NiAlF$_{5}$ in Immm, orthorhombic
functional: r2SCAN+U
volume: 11.3 Å³/atom

MnFeF5 in Cc
functional: r2SCAN+U
volume: 11.9 Å³/atom

Ba$_{4}$Sr$_{2}$Ta$_{2}$O$_{11}$ in Amm2, orthorhombic
functional: DFT-HSE06
volume: 17.4 Å³/atom

Ca3CrS4 in Cmce
functional: r2SCAN+rVV10
volume: 21.4 Å³/atom

Cs$_{4}$CaCl$_{6}$ in R$\bar{3}$c, rhombohedral
functional: r2SCAN+rVV10
volume: 36.0 Å³/atom

Dy4Au9In3 in Pm-3m, no spin
functional: DFT-PBE
volume: 21.1 Å³/atom

BiMnO$_{3}$ in P2$_{1}$/c, monoclinic
functional: r2SCAN+U
volume: 12.3 Å³/atom

CsFeWO$_{5}$ in C222$_{1}$, orthorhombic
functional: DFT-PBE
volume: 24.2 Å³/atom